At the HSE06 level, tetragonal Er1 Fe1 Ga5 (space group P4/mmm) shows a net moment of 0.59 μB per atom.
According to MACE-MPA-0 (machine-learned potential), rhombohedral Co1 La2 O12 Pb1 Sr1 Te2 (space group R3) has a shear modulus (Hill average) of 41.10 GPa, a Young's modulus (Hill average) of 108.5 GPa, an elastic constant C11 of 179.8 GPa, an elastic constant C12 of 101.2 GPa, an elastic constant C13 of 56.88 GPa and an elastic constant C33 of 137.2 GPa.
At the HSE06 level, BaCu4Se3 (space group Cmcm) (+1.5% biaxial strain in the (100) plane) shows a computed band gap of 0.64 eV.
At the LDA level, triclinic C$_{4}$H$_{5}$N$_{3}$O$_{2}$ (space group P1) (at 6 GPa) shows a computed band gap of 1.83 eV.
At the HSE06 level, monoclinic Hf1 Se4 Te1 (space group P2/m) (remark: doubtful) shows a hole mass (harmonic mean over directions) of 0.162 m_e.
At the AM05 level, rhombohedral Cs1 F6 Os1 (space group R-3m) (+1% uniaxial strain along [1-100]) shows a largest spin moment on one atom of 1.954 μB, an energy relative to the unstrained cell of 0.111 meV/atom and a uniaxial stress, positive in tension of 0.197 GPa.
According to GW (G0W0 from r2SCAN), monoclinic O4 Ru1 (space group C2/c) (-2% biaxial strain in the (100) plane) has a computed band gap of 4.69 eV.
According to r2SCAN, Nb4WB6 (space group Cmmm) has an energy of formation of -0.67 eV per atom.
According to HSE06, rhombohedral Ba1 O3 Si1 (space group R-3m) (-1.5% biaxial strain in the (0001) plane) (remark: doubtful: two programs disagree under PBEsol) has an energy relative to the unstrained cell of 6.713 meV/atom.
At the PBEsol level, orthorhombic B4 Cr2 Ta1 (space group Immm) shows a density of states within about 0.2 eV of the Fermi level of 0.680 states/eV per atom.
According to LDA, tetragonal Ca1 Mg1 Rb2 Sb2 (space group P-4m2) has a mean electron mass of 0.16 electron masses.
According to HSE06+BSE, monoclinic Al2 Ca1 O5 Pb1 (space group Cm) has a reflectance at 589 nm of 15.62 % and a refractive index at 589 nm of 2.307.